DFT results

Formula & Space group & Case & Theory & Cell volume per atom [Å^3/atom] \\
\hline
Cr3Si-type Mo3Al & - & (111) plane strained biaxially by +1.5% & GGA-PBEsol & 15.2 \\
Au5Cu3 & I4mm & at 8 GPa & HSE03 & 14.8 \\